At the PBE+D3(BJ) level, KLiI2 (space group P4/mmm) (remark: doubtful: the cell and its end members may not have kept one structure) shows an enthalpy of mixing ΔH_mix from the Fm-3m end members KI and LiI of 117.5 meV/atom.